r2SCAN-D4/SMD//B3LYP-D4 predicts that the reaction Si(OSiH₃)(OH)₂-OSiH₃ + CH3COOH (aq, Si-O cleavage, SiO₂ cluster model) (3 further explicit waters, etchant at 1 mol/L, associative path) (remark: this method missed its lab check) has a ΔGRC relative to isolated reactants (T = 25 °C) of 12.6 kJ/mol, a relative Gibbs energy of TS1 (Si-O formation, 25 °C, separated reactants taken as zero) of 66.0 kJ/mol, a Gibbs energy change from the separated reactants to the first intermediate (adduct) at 25 °C of 62.6 kJ/mol, a Gibbs free energy change from the separated reactants to the second intermediate, an adduct, at 25 °C of 69.0 kJ/mol, a G(TS3, Si-O breaking) − ΣG(isolated reactants) at 25 °C of 76.5 kJ/mol and a Gibbs free energy of the product complex relative to the separated reactants at 25 °C of 44.5 kJ/mol.

PBE0-D3(BJ)/SMD//B3LYP-D4 predicts that Ge–Si oxidation by HO₂⁻(aq) in SiGe modeled as the GeH₂(SiH₃)-SiH₃ cluster (2 further explicit waters, etchant at 1 mol/L, multistep oxidation) (remark: this method missed its lab check) has a ΔGRC relative to isolated reactants (T = 25 °C) of 30.1 kJ/mol, a Gibbs energy change on forming the intermediate (bond not yet broken) from the isolated reactants at 25 °C of 18.3 kJ/mol, a Gibbs energy of the second transition state relative to the separated reactants (Ge-O forms, Ge-Si breaks and O-O breaks, 25 °C) of 42.5 kJ/mol and a Gibbs free energy of the product complex relative to the separated reactants at 25 °C of -394.5 kJ/mol.

r2SCAN-D4/SMD//B3LYP-D4 predicts that the aqueous H₂O₂ etch step on an oxidized Zr nitride surface (cluster ZrF₃-NHZr(OH)₃, Zr-N bond broken, O-O bond kept) (3 further explicit waters, etchant at 1 mol/L, a path on which the metal first binds the new group) (remark: this method missed its lab check; includes the metal's uptake of water; the metal may hold too few waters; forms with a further bridge, which can be much lower, were left out) has a ΔGRC relative to isolated reactants (T = 25 °C) of -155.4 kJ/mol, a relative Gibbs energy of TS1 (Zr-O formation, 25 °C, separated reactants taken as zero) of -126.0 kJ/mol, a ΔG for forming the first intermediate, with the bond unbroken and a new non-water ligand on the metal, from the separate reactants at 25 °C of -146.9 kJ/mol, a Gibbs energy of the 2nd intermediate with respect to the infinitely separated reactants at 25 °C (bond retained, new group other than water coordinated to the metal) of -172.2 kJ/mol, a Gibbs energy of the third transition state relative to the separated reactants (Zr-O forms and Zr-N breaks, 25 °C) of -126.4 kJ/mol and a Gibbs free energy of the product complex relative to the separated reactants at 25 °C of -213.5 kJ/mol.

PBE0-D3(BJ)/SMD//B3LYP-D4 predicts that the attack of aqueous F⁻, accompanied by NH₄⁺, that breaks the Si–Si bond of the Si cluster model Si(SiH₃)(OH)₂-SiH₃ (3 further explicit waters, etchant at 1 mol/L, its parts already together, associative path) (remark: this method missed its lab check) has a ΔGRC relative to isolated reactants (T = 25 °C) of 6.3 kJ/mol, a relative Gibbs energy of TS1 (Si-F formation, 25 °C, separated reactants taken as zero) of 42.1 kJ/mol, a Gibbs energy change from the separated reactants to the first intermediate (adduct) at 25 °C of 31.0 kJ/mol, a ΔG(TS2, Si–Si cleavage) vs. separated reactants at 25 °C of 46.9 kJ/mol, a relative Gibbs energy ΔG of INT2 (bond cleaved, incoming group bound to the central atom, 25 °C, separated reactants as zero) of 29.8 kJ/mol and a Gibbs energy ΔG of transition state 3 (hydrogen transfer step) with respect to infinitely separated reactants at 25 °C of 31.9 kJ/mol.

PBE0-D3(BJ)/SMD//B3LYP-D4 gives the aqueous cleavage of the Si-N bond of Si(OH)3-NHSiH3 (a cluster model of silicon nitride) by water (helped by acetic acid) (3 further explicit waters, etchant at 1 mol/L, associative path) (remark: this method missed its lab check) a ΔGRC relative to isolated reactants (T = 25 °C) of 5.6 kJ/mol, a relative Gibbs energy of TS1 (Si-O formation, 25 °C, separated reactants taken as zero) of 46.6 kJ/mol, a Gibbs energy change from the separated reactants to the first intermediate (adduct) at 25 °C of 24.9 kJ/mol, a Gibbs free energy change from the separated reactants to the second intermediate, an adduct, at 25 °C of 22.1 kJ/mol, a G(TS3, Si-N breaking) − ΣG(isolated reactants) at 25 °C of 27.3 kJ/mol and a Gibbs free energy of the product complex relative to the separated reactants at 25 °C of -32.2 kJ/mol.

ωB97M-V/C-PCM//B3LYP-D4 gives the Si etch reaction in which HF₂⁻(aq) accompanied by NH₄⁺(aq) cleaves the Si-Si bond of the model cluster Si(SiH₃)(OH)₂-SiH₃ (3 further explicit waters, etchant at 1 mol/L, its parts already together, associative path) (remark: this method missed its lab check) a ΔGRC relative to isolated reactants (T = 25 °C) of 10.4 kJ/mol, a relative Gibbs energy of TS1 (Si-F formation, 25 °C, separated reactants taken as zero) of 51.1 kJ/mol, a relative Gibbs energy of the intermediate adduct (25 °C, separated reactants taken as zero) of 34.6 kJ/mol, a ΔG(TS2) vs. separated reactants (Si-Si breaks, H transfer, 25 °C) of 53.1 kJ/mol and a Gibbs free energy of the product complex relative to the separated reactants at 25 °C of -109.4 kJ/mol.

ωB97M-V/SMD//B3LYP-D4 predicts that Si–N bond cleavage by aqueous NH₂O⁻ in the silicon nitride cluster model Si(NH₂)₂(OH)-NHSiH₃ (3 further explicit waters, etchant at 1 mol/L, associative path) (remark: this method missed its lab check) has a ΔGRC relative to isolated reactants (T = 25 °C) of -10.8 kJ/mol, a relative Gibbs energy of TS1 (Si-O formation, 25 °C, separated reactants taken as zero) of 35.3 kJ/mol, a Gibbs energy change from the separated reactants to the first intermediate (adduct) at 25 °C of 11.8 kJ/mol, a TS2 free energy referenced to the free reactants (H-transfer step, T = 25 °C) of 49.1 kJ/mol, a Gibbs free energy change from the separated reactants to the second intermediate, an adduct, at 25 °C of 45.7 kJ/mol and a Gibbs free energy of the product complex relative to the separated reactants at 25 °C of -25.0 kJ/mol.

LC-ωPBE-D3(BJ)/SMD//B3LYP-D4 gives rupture of the silicon–oxygen bond of the low-k organosilicate model compound Si(CH₃)₂(OH)-OH by the F⁻ anion in an aqueous medium (3 further explicit waters, etchant at 1 mol/L, associative path) (remark: this method missed its lab check) a ΔGRC relative to isolated reactants (T = 25 °C) of 28.5 kJ/mol, a relative Gibbs energy of TS1 (Si-F formation, 25 °C, separated reactants taken as zero) of 87.9 kJ/mol, a relative Gibbs energy of the intermediate adduct (25 °C, separated reactants taken as zero) of 71.1 kJ/mol, a Gibbs free energy of TS2 (Si–O bond cleavage) relative to the separated reactants at 25 °C of 105.9 kJ/mol and a Gibbs free energy of the product complex relative to the separated reactants at 25 °C of 39.9 kJ/mol.

LC-ωPBE-D3(BJ)/SMD//B3LYP-D4 gives the aqueous HF/acetic acid etch step that breaks the Si-O bond of the SiO₂ model cluster Si(OH)₃-OSiH₃ (3 further explicit waters, etchant at 1 mol/L, its parts already together, associative path) (remark: this method missed its lab check) a ΔGRC relative to isolated reactants (T = 25 °C) of 18.9 kJ/mol, a relative Gibbs energy of TS1 (Si-F formation, 25 °C, separated reactants taken as zero) of 49.0 kJ/mol, a Gibbs energy change from the separated reactants to the first intermediate (adduct) at 25 °C of 37.5 kJ/mol, a Gibbs free energy of TS3 (2 H transfers) relative to the separated reactants at 25 °C of 44.9 kJ/mol, a Gibbs free energy change for forming the third intermediate (adduct) from the isolated reactants at 25 °C of 41.7 kJ/mol and a Gibbs free energy of the product complex relative to the separated reactants at 25 °C of 10.3 kJ/mol.

ωB97M-V/SMD//B3LYP-D4 predicts that the aqueous oxidation of the Si-Si bond of Si(SiH3)(OH)2-SiH3 (a cluster model of silicon) by H2O2 with F⁻ (3 further explicit waters, etchant at 1 mol/L, its parts already together, multistep oxidation) (remark: this method missed its lab check) has a ΔGRC relative to isolated reactants (T = 25 °C) of 8.7 kJ/mol, a relative Gibbs energy of the intermediate adduct (25 °C, separated reactants taken as zero) of 50.4 kJ/mol, a free energy of the second transition state (formation of the Si-O bond, cleavage of the Si-Si and O-O bonds and 2 hydrogen transfers) with respect to the isolated reactants at 25 °C of 58.6 kJ/mol and a Gibbs free energy of the product complex relative to the separated reactants at 25 °C of -540.6 kJ/mol.

ωB97M-V/SMD//B3LYP-D4 predicts that the aqueous Al(OH)₂(H₂O)-NHAl(OH)₂(H₂O) + HF reaction (Al–N cleavage, AlN cluster model) (3 further explicit waters, etchant at 1 mol/L, a path on which the metal first binds the new group) (remark: this method missed its lab check; includes the metal's uptake of water; the metal may hold too few waters; forms with a further bridge, which can be much lower, were left out) has a ΔGRC relative to isolated reactants (T = 25 °C) of -8.3 kJ/mol, a ΔG‡(TS1) vs. separated reactants (Al–F formation + H transfer, 25 °C) of 11.1 kJ/mol, a relative Gibbs energy ΔG of the intermediate (bond uncleaved, incoming non-water group bound to the metal, 25 °C, separated reactants as zero) of -42.5 kJ/mol, a Gibbs free energy of TS2 (Al–N bond cleavage) relative to the separated reactants at 25 °C of 3.2 kJ/mol and a Gibbs free energy of the product complex relative to the separated reactants at 25 °C of -78.4 kJ/mol.

ωB97M-V/SMD//B3LYP-D4 predicts that Si–Ge oxidation by HO₂⁻(aq) in SiGe modeled as the Si(GeH₃)₃-GeH₃ cluster (3 further explicit waters, etchant at 1 mol/L, multistep oxidation) (remark: this method missed its lab check) has a ΔGRC relative to isolated reactants (T = 25 °C) of 16.6 kJ/mol, a relative Gibbs energy of TS1 (Si-O formation, 25 °C, separated reactants taken as zero) of 40.2 kJ/mol, a relative Gibbs energy of the intermediate adduct (25 °C, separated reactants taken as zero) of 22.9 kJ/mol, a G_rel of TS2 (Ge–O formation, Si–Ge and O–O scission, 25 °C, zero at isolated reactants) of 71.1 kJ/mol and a Gibbs free energy of the product complex relative to the separated reactants at 25 °C of -398.5 kJ/mol.